* FeSi15H14 (space group P3), manganese incorporated on the iron sublattice: the study of a defect (r²SCAN+rVV10, against HSE06's band edges) defect formation enthalpy at mid-gap E_F under the growth conditions most favourable to the defect -0.25 eV
* In6Zr9N13 (space group R3m): r²SCAN incompressibility 119 GPa
* Mn4FeCo3 (space group Immm), (112) surface: r²SCAN surface formation energy 2.5 J/m2
* Nd2CuO4-type La2PdO4: HSE calculated band gap E_g 0.6 eV